Ni3Sb [Pm-3m], (111) surface, 4.2 Å film | r²SCAN | mean distance to the nearest neighbour 2.479 Å | distance between the film's outermost nuclei 2.533 Å | shortest distance between two atoms 2.428 Å
Mg3NiIn3Ge2 [P-62m] | MACE-MPA-0 (machine-learned potential) | lowest optical phonon at the zone centre (negative if imaginary) 62.81 cm⁻¹
vanadium dioxide [P$\bar{1}$, #2] | r²SCAN | lattice constant a 4.847 Å | lattice constant b 5.200 Å | lattice constant c 5.889 Å | density 3.938 g/cm³ | mean distance to the nearest neighbour 1.746 Å | shortest distance between two atoms 1.665 Å [experimental value: VO2 (P21/c): density 4.65 g/cm³ (specific gravity)]
ilmenite-type zinc metagermanate, W substituting for Zn, 1 of 8 replaced | PBEsol (remark: doubtful: the moment doesn't fit the electron count, so bands are partly filled on this k-mesh) | net spin moment of the cell 2.963 μB | largest spin moment on one atom 1.525 μB
WPd$_{9}$Zn$_{2}$ [P4/mmm, #123] | PBEsol | density of states within about 0.4 eV of the Fermi level 0.696 states/eV per atom | shear modulus (Hill average) 74.16 GPa | Young's modulus (Hill average) 197.8 GPa | elastic constant C11 264.4 GPa | elastic constant C12 174.3 GPa | elastic constant C13 164.8 GPa
beta-NaFeO2-type magnesium silicon nitride, vanadium substituting for Si, 1 of 8 replaced | MACE-MPA-0+D3(BJ) (machine-learned potential) | substitution energy 1.92 eV
Ga$_{2}$Al$_{5}$N$_{7}$ [C2/m, #12] | PET-MAD-S 1.6+D3(BJ) (machine-learned potential) | lowest optical phonon at the zone centre (negative if imaginary) 194.0 cm⁻¹
Hf2TaSi2 [P4/mbm], (100) surface, 10.2 Å film | PET-OMat-S (machine-learned potential) | surface energy 2.50 J/m2
RuCo3CuAl3 [P4mm], neutral Al vacancy (next to 5 Al, 5 Co and 4 Ru), 32-atom cell, from the pure elements | MACE-MPA-0 (machine-learned potential) | formation energy 3.03 eV
FePt$_{5}$ (10$\bar{1}$0) surface [P$\bar{6}$2m, #189], 8.2 Å thick | MEAM (force field) | surface energy 2.36 J/m2
RaIrPtO$_{6}$ [P312, #149] | PBEsol (remark: doubtful) | volume 15.5 Å³/atom
LaGa [C2/c, #15], Pb substituting for Ga, 1 of 14 replaced | HSE06 | density of states within about 0.4 eV of the Fermi level 0.702 states/eV per atom